DFT-PBEsol run on α-cristobalite SiO2(101) surface with 4.9 single silanol groups per nm², band of the O-H stretch of weakly hydrogen-bonded OH bonded to Si (one mode per cell) at the reacting site before the step Hf-O-H* + ZnEt2 → Hf-O-ZnEt* + C2H6 (earlier: HfCl4 binds at O-H and loses Cl as HCl, then H2O replaces the grafted group's Cl with OH, releasing HCl (three times)), cell area 1.6 nm² (remark: such values missed their lab check in r2SCAN+rVV10) finished: band position (harmonic approximation) = 3617 cm-1